{"formula": "Y11Mg9Pt4", "sg": "Cmmm", "xc": "r²SCAN", "electrons per atom (filled shells, Y 4d)": 2.4, "band centre from the Fermi level (filled shells, Y 4d) [eV]": -1.60, "electrons per atom (filled shells, Pt 5d)": 9.0, "band centre from the Fermi level (filled shells, Pt 5d) [eV]": -3.60}
{"formula": "C18H34N4NiO14", "sg": "P-1", "xc": "r2SCAN+rVV10 shifted to the HSE06 gap", "refractive index at 589 nm (at 17° from a)": 1.49, "refractive index at 589 nm (at 15° from c)": 1.69, "refractive index at 589 nm (at 12° from b)": 1.80}
{"formula": "Hg2SnS2Br2", "sg": "P21/c", "xc": "r2SCAN+rVV10", "energy above hull [meV/atom]": 8, "cohesive energy [eV/atom]": 2.51, "density [g/cm³]": 6.34, "formation energy with spin-orbit coupling [eV/atom]": -0.496}
{"formula": "hafnium lead carbide MAX phase", "xc": "r²SCAN", "states at the Fermi level [per eV per atom]": 0.36}
{"formula": "Zr2IrZn16", "sg": "R3m", "xc": "r²SCAN", "mean Bader charge (Zr) [e]": 1.50, "mean Bader charge (Ir) [e]": -1.27, "mean Bader charge (Zn) [e]": -0.11}
{"formula": "ScTi5Co6", "sg": "Immm", "xc": "r²SCAN", "volume [Å³ per atom]": 13.7}
{"formula": "Sr2Ti6O11N2", "sg": "Cm", "xc": "r²SCAN", "volume [Å³ per atom]": 12.4}
{"formula": "NiW3(PO4)6", "sg": "P1", "xc": "r2SCAN+U", "hole mass (at 14° from the normal to the bc plane) [m_e]": 21, "hole mass (at 7° from [1−1−1]) [m_e]": 35}
{"formula": "CaTaNbIr2", "sg": "I-4m2", "xc": "r²SCAN", "energy of formation [eV per atom]": -0.58}
{"formula": "LaZnCl5", "sg": "C2/c", "xc": "r2SCAN+rVV10", "electron mass (at 4° from a) [m_e]": 38}
{"formula": "Ca8As5I", "sg": "I-4", "xc": "r2SCAN+rVV10", "elastic constant (C16) [GPa]": 5.2}
{"formula": "C5H4N2O5Pb", "sg": "P21/c", "xc": "r2SCAN+rVV10", "mean Bader basin volume (Pb) [Å³]": 21.6, "mean Bader basin volume (C) [Å³]": 6.8, "mean Bader basin volume (O) [Å³]": 16.3, "mean Bader basin volume (N) [Å³]": 13.8, "mean Bader basin volume (H) [Å³]": 2.9}
{"formula": "Sr2ZrNbO6", "sg": "Fm-3m", "xc": "r²SCAN", "absorption of a small sphere in water (400 to 700 nm) [μm²/μm³]": 2.9, "absorption of a small sphere in water (700 to 1350 nm) [μm²/μm³]": 37}
{"formula": "Sr2CoZrO6", "sg": "Fm-3m", "xc": "r2SCAN+U", "distance to the next valence band of its spin [eV]": 0.00}
{"formula": "ordered CuBr0.5Cl1.5", "sg": "C2/m", "xc": "r2SCAN+rVV10 shifted to the HSE06 gap", "refractive index at 589 nm (at 61° from c)": 1.85, "refractive index at 589 nm (along b)": 2.38, "refractive index at 589 nm (at 19° from a)": 2.56}
{"formula": "Fe3OF5", "sg": "P1", "xc": "r2SCAN+U shifted to the HSE06 gap", "calculated onset above band gap [eV]": 0.36, "onset of direct absorption at 10 per μm [eV]": 3.78, "direct absorption at 589 nm [per μm]": 0.012, "efficiency of an ideal solar cell 0.5 μm thick by direct absorption [%]": 11.7}